We ran DFT-r2SCAN on F at the [1-10]-tilt Σ11 (113) symmetric grain boundary in fcc Al (solute concentration per unit boundary area: 1.08 nm⁻²) (remark: this method missed its lab check) and found that its segregation energy from its most stable site in bulk Al (negative if bound) (most stable site) is -0.54 eV.